First-principles data

With EAM (force field), we obtain for Ni5Cu5Co2 (space group C2/m) a bulk modulus of 156 GPa.
With SevenNet-l3i5 (machine-learned potential), we obtain for Sc3TiO (space group Pm-3m) (remark: not the ground state) a bulk modulus of 95 GPa.
With SevenNet-0 (machine-learned potential), we obtain for InSbP2O8 (space group C2/m) a bulk modulus of 34 GPa.
Calculations on SnSTe (space group F-43m) with HSE06 yield a bulk modulus of 36 GPa.
With r2SCAN, we obtain for NbHf2GeO8 (space group Cmmm) a bulk modulus of 214 GPa.
Calculations on NbRh2Co (space group P4/mmm) with PET-OMat-S (machine-learned potential) yield a bulk modulus of 231 GPa.
With PET-OMat-S (machine-learned potential), we obtain for Mg2CaGe2 (space group I4/mmm) a bulk modulus of 46 GPa.
With r2SCAN, we obtain for Zr4C2TeSe (space group P-6m2) a bulk modulus of 150 GPa.
With optPBE-vdW, we obtain for α′-Ag3In (space group Pm-3m) a bulk modulus of 74 GPa.
With PBEsol, we obtain for Zr2Ti2O (space group P4/mmm) a bulk modulus of 148 GPa.
With PBEsol, we obtain for Ti4EuBa3O10 (space group I4/mmm) a bulk modulus of 135 GPa.
Calculations on CoCsS2 (space group R3m) with HSE06 yield a bulk modulus of 68 GPa.
With PET-OMat-S (machine-learned potential), we obtain for In8Rh4Pd2SrBa (space group P2/m) a bulk modulus of 60 GPa.
Calculations on K2MgZrSe3S (space group C2/m) (C2/m order with 50% unlike pairs) with PET-OMat-S (machine-learned potential) yield a bulk modulus of 39 GPa.
Calculations on MoNbSe4 (space group Pm) with GFN1-xTB (tight binding) yield a bulk modulus of 58 GPa.
Calculations on ScRbSSe (space group R3m) with HSE06 yield a bulk modulus of 47 GPa.
With rVV10, we obtain for V2Mo2S3Te5 (space group P3m1) a bulk modulus of 43 GPa.
Calculations on MnK2Br4 (space group I4/mmm) (at the lattice parameters of Rb2MnBr4) with HSE06 yield a bulk modulus of 13 GPa.
Calculations on Co4V3TaGe4 (space group Cc) with MACE-MPA-0 (machine-learned potential) yield a bulk modulus of 197 GPa.
With SevenNet-0 (machine-learned potential), we obtain for Fe6CN2 (space group P-31m) a bulk modulus of 223 GPa.
With PET-OMat-S (machine-learned potential), we obtain for NbRuSi (space group Pnma) a bulk modulus of 218 GPa.
Calculations on Pb4N2Se (space group Cmcm) with PET-OMat-S (machine-learned potential) yield a bulk modulus of 48 GPa.
Calculations on GaMn2Ti (space group Fm-3m) (at the lattice parameters of TiRu2Ga) with PBEsol (remark: doubtful) yield a bulk modulus of 113 GPa.
With PET-MAD-S 1.6+D3(BJ) (machine-learned potential), we obtain for Al2Ca2S5 (space group P-3m1) a bulk modulus of 45 GPa.
With r2SCAN, we obtain for Zr3SiP (space group Cmcm) a bulk modulus of 126 GPa.
Calculations on Ca3Cd4In2 (space group C2/m) with PET-OMAD-S (machine-learned potential) yield a bulk modulus of 43 GPa.
Calculations on Au2PtIn3 (space group P4/mmm) (at the lattice parameters of Mg3PtAu2) with PBEsol yield a bulk modulus of 222 GPa.
With PET-OMAD-S (machine-learned potential), we obtain for BiCs6SbS6 (space group R3m) a bulk modulus of 10 GPa.
With MACE-MPA-0 (machine-learned potential), we obtain for Cu2GeTe3 (space group Cm) a bulk modulus of 42 GPa.
With PET-OMat-S (machine-learned potential), we obtain for Np2Rh2Sn (space group P4/mbm) a bulk modulus of 115 GPa.
With PBEsol, we obtain for CuFeSb (space group P4/nmm) a bulk modulus of 115 GPa.
With MACE-MPA-0 (machine-learned potential), we obtain for GaBSb2 (space group P-4m2) a bulk modulus of 64 GPa.